Simulation summary

HfGe3Si2N8 in Pm, monoclinic was studied in DFT (LDA) (remark: doubtful), where its directionally averaged hole effective mass (harmonic mean) equals 1.561 m_e.